{"compound": "pristine Ru(0001)", "system": "surface Ru atom (bonded to 9 Ru, and to Al of the adsorbate; level with the adsorbate-free surface's top heavy atom; one of 2 alike) beside reacted AlHMe2 (split into CH4Al (on Ru) and CH3 (on Ru)), coverage 0.99 × 10¹⁴ cm⁻²", "method": "RPBE ΔSCF on r2SCAN+rVV10 geometries", "remark": "its lab check passed, but had no case like this; other products may be lower", "core-level Ru 3d5/2 binding energy (from the Fermi level, calibrated to one measured line) [eV]": 279.56, "core-level Ru 3d5/2 binding-energy shift (relative to the substrate's own line) [eV]": -0.44}
{"compound": "otherwise clean In0.5Ga0.5As(110)", "system": "reaction CH3* + H* → CH4(g) (recombinative desorption) at two bonded surface atoms (Ga-CH3 and As-H), 1.46 nm² cell", "method": "HSE06-D3(BJ)//r2SCAN+rVV10", "remark": "r2SCAN+rVV10 missed its lab check on barriers; a higher saddle may lie on the way; one random arrangement of the alloy", "activation barrier [eV]": 1.57, "reverse barrier (from the adsorbed products) [eV]": 1.96}
{"compound": "gas-phase dissociation GeMe2I → GeMeI + CH3", "method": "PBE0-D3(BJ)//ωB97X-D3(BJ)", "remark": "not checked against measurements", "bond dissociation energy at 0 K [eV]": 1.80}
{"compound": "the reaction ZnCl2* → ZnCl* + Cl* on Cu(111)", "method": "r2SCAN+rVV10//rev-vdW-DF2", "remark": "this method puts whole depositions too far uphill", "reaction energy (each species adsorbed separately) [eV]": -0.33}
{"compound": "α-quartz SiO2", "space_group": "P3221", "system": "interstitial Fe, net spin 3 μB at charge -1 and 2 μB at charge -2, in a metastable form at charge -2", "method": "DFT-HSE06", "remark": "such energies were too low in their lab check", "vertical photoionization energy (electron release from charge -2) [eV]": 1.97, "vertical emission energy if radiative (hole capture at charge -2) [eV]": 5.85}
{"compound": "β-silicon nitride", "system": "Ta_Si center, charge state +1, free-carrier scattering neglected, defect concentration 1 × 10²⁰ cm⁻³, directionally averaged", "method": "HSE06 (partly with r2SCAN force constants) + T-matrix and Boltzmann transport", "remark": "the same calculation in r2SCAN missed its lab check on dopants that give free carriers; this method makes the pure crystal's conductivity far too high", "lattice thermal conductivity at 300 K (with only the defect's mass change) [W/(m K)]": 68.7}
{"compound": "the reaction Al(CH3CH(CH2)CH3)Br* → Al(CH3CH(CH2)CH3)* + Br* on Al/Sc-terminated Al3Sc(111)", "method": "optB88-vdW//rev-vdW-DF2", "remark": "this method puts whole depositions too far uphill", "reaction energy (each species adsorbed separately) [eV]": 0.00}
{"compound": "substitutional H on an O site (H_O) in low-density amorphous InGaZnO4 (4.75 g/cm³)", "system": "mean over 3 sites with 1 In + 1 Ga + 1 Zn around the site", "method": "DFT-HSE06", "remark": "a learned potential made the glass; not checked against measurements; leaves out levels buried in the valence band; some of its traps are shallow in r2SCAN, and may ionise in a larger cell", "filled Kohn-Sham defect level relative to the conduction band minimum (charge -1) [eV]": -0.75}
{"compound": "non-crystalline In-Zn oxide of metal composition In:Zn = 1:5", "system": "Zn atom (neighbours O at 1.91, 1.96, 2.02 and 2.18 Å; H at 1.74 Å; nearest metal Zn at 2.65 Å; 1.74 Å from the defect) at interstitial H (charge 0; as H on metal; nearest metals Zn at 1.7 Å, Zn at 2.2 Å, Zn at 2.6 Å, In at 2.6 Å and Zn at 2.6 Å)", "method": "LAK on r2SCAN geometries", "remark": "a learned potential made the glass; this form is never the stable one in HSE06", "net s spin on the atom (in its PAW sphere) [electrons]": 0.001, "net p spin on the atom (in its PAW sphere) [electrons]": 0.002, "net d spin on the atom (in its PAW sphere) [electrons]": 0.066}
{"compound": "gas-phase reaction SnH3(OiPr) → SnH4 + Me2CO", "method": "PBE0-D3(BJ)", "magnitude of the transition state's imaginary frequency [cm-1]": 793, "C-H distance in the transition state (breaking bond) [Å]": 1.435, "Sn-O distance in the transition state (breaking bond) [Å]": 2.315, "Sn-H distance in the transition state (forming bond) [Å]": 1.888}
{"compound": "tetragonal (P42/nmc) Hf0.5Zr0.5O2 with Al on 12.5% of the cation sites and compensating vacancies on 3.12% of the O sites", "system": "clamped to the polar phase's (111) plane at 0% biaxial strain, in its own lowest orientation, one quasi-random Hf14Zr14Al4O62 cell", "method": "r2SCAN+rVV10", "remark": "the tetragonal cell is distorted, and is tetragonal only on average", "effective coordination number of O": 3.1, "mean bond length of O [Å]": 2.084}
{"compound": "H2* → 2 H* on EtCp/Ir(111) at 2.5 EtCp nm⁻²", "system": "in-plane cell area 1.61 nm²", "method": "r2SCAN+rVV10//rev-vdW-DF2", "remark": "the same calculation in rev-vdW-DF2 missed its lab check on clean surfaces' barriers; it may split as it lands; the saddle is mainly another motion than the bond's breaking", "activation barrier from the adsorbed reactant [eV]": 0.33}
{"compound": "isolated neutral B–K atom pair", "system": "lowest-energy state found, with respect to the isolated atoms", "method": "scalar-relativistic ωB97M-V", "remark": "not checked against measurements", "interaction energy (0.3 Å apart) [eV]": 994.6, "interaction energy (0.35 Å apart) [eV]": 691.0, "interaction energy (0.4 Å apart) [eV]": 497.2, "interaction energy (0.45 Å apart) [eV]": 370.6, "interaction energy (0.5 Å apart) [eV]": 285.7, "interaction energy (0.6 Å apart) [eV]": 181.2}
{"compound": "IrAl", "space_group": "Pm-3m", "system": "free-standing 0.96 nm diameter [100] nanowire, 16 atoms per repeat, as Al8Ir8, 300 K, current along the wire", "method": "PBEsol + non-self-consistent spin-orbit coupling on rescaled r2SCAN geometries", "remark": "not checked against measurements", "ballistic conductance [G₀]": 7.02, "ballistic conductance per cross-sectional area [×10¹⁵ S/m²]": 0.760, "ratio to the bulk's ballistic conductance per area": 2.33, "ratio to the bulk's conductivity (at the same constant relaxation time)": 1.76}
{"compound": "RuAl (ruthenium aluminide)", "space_group": "Pm-3m, No. 221", "system": "free-standing [100] NW (diameter 1.84 nm), 60-atom Al30Ru30 repeat unit", "method": "PBEsol on rescaled r2SCAN geometries", "remark": "functionals differ widely on its moments", "density of states at the Fermi level [states/(eV atom)]": 0.853}
{"compound": "gas-phase dissociative electron attachment e⁻ + MgH(vinyl) → Mg(vinyl)⁻ + H", "method": "ωB97M-V//ωB97X-D3(BJ)", "remark": "not checked against measurements", "thermochemical threshold energy at 0 K [eV]": 2.06}
{"compound": "amorphous In-Ga-Zn oxide (In:Ga:Zn = 3:1:2)", "system": "9 non-hydroxyl O atoms (those within 4 Å of the defect) at interstitial H (charge +1; as a hydroxyl; nearest metals Zn at 2.4 Å, In at 2.7 Å, In at 2.7 Å, In at 2.7 Å and Ga at 3.4 Å)", "method": "DFT-r2SCAN", "remark": "not checked against measurements; a learned potential made the glass; without the cell's charged background, about 0.2 eV higher per unit of positive charge", "mean initial-state O 1s binding-energy shift (relative to the same atoms without the defect) [eV]": 0.13}
{"compound": "an O vacancy in amorphous Ga-Zn oxide (Ga:Zn = 1:5)", "system": "mean over 10 sites with 4 Zn around the O site, Fermi level at the conduction band minimum, against ½O2", "method": "DFT-HSE06", "remark": "a learned potential made the glass; not checked against measurements", "formation energy (charge 0) [eV]": 3.41}
{"compound": "an isolated pair of neutral Rb and Nb atoms", "system": "lowest electronic state found, head-on collision, by centre-of-mass energy", "method": "scalar-relativistic ωB97M-V", "remark": "not checked against measurements", "distance of closest approach (at 1000 eV) [Å]": 0.642, "distance of closest approach (at 3000 eV) [Å]": 0.4613}
{"compound": "Mo", "space_group": "Im-3m", "system": "Ru on Mo's site at the top of the slip by 1/2[11-1] on (112)", "method": "RPBE on r2SCAN geometries", "remark": "not checked against measurements", "segregation energy (on the site nearest the fault plane, negative if bound) [eV]": -0.652}
{"compound": "chlorine replacing one molybdenum atom 1.7 Å beneath the silicon-terminated (10-11) face of hexagonal MoSi2", "system": "Cl displaced from the lattice site after relaxation", "method": "r2SCAN+rVV10 on rescaled rev-vdW-DF2 geometries", "remark": "the same calculation in rev-vdW-DF2 missed its lab check on pure metals; a host atom moved far off its site; metastable, as a structure with a displaced host atom lies lower", "substitution energy (Cl taken from gaseous HCl minus ½ H2, Mo returned to solid Mo) [eV]": 1.98}
{"compound": "reactant complex of the gas-phase ligand exchange Sn(N(CH3)2)4 + AlH3 → SnH(N(CH3)2)3 + AlH2(N(CH3)2)", "system": "multiplicity: singlet", "method": "PBE0-D3(BJ)//ωB97X-D3(BJ)", "remark": "not checked against measurements", "enthalpy at 298 K relative to the separated reactants [kJ/mol]": -148.2}
{"compound": "otherwise H-terminated Si(001)-(2×1) with a top layer of Ge", "system": "reaction B2H6(g) → BH3* + BH3(g) (dissociative adsorption) at the two atoms of one dimer (bare Ge and bare Ge), A = 2.36 nm² per surface cell", "method": "HSE06-D3(BJ)//r2SCAN+rVV10", "remark": "not checked against measurements", "adsorption energy before reaction (negative if bound) [eV]": -0.43, "reaction energy (from the separated reactants to the separated products) [eV]": 0.55}
{"compound": "the aqueous conversion of [Co(C4H5NO4)(H2O)3] (octahedral, quartet, ligand bound by 1 amine N and 2 carboxyl O) to [Co(C4H5NO4)(H2O)2] (trigonal bipyramidal, quartet, ligand bound by 1 amine N and 2 carboxyl O)", "system": "balanced by liquid water; ligand, in any protonation state: iminodiacetate", "method": "ωB97M-V/SMD//B3LYP-D4 with no outer waters", "remark": "not checked against measurements", "standard Gibbs energy change at 25 °C [kJ/mol]": 11.4}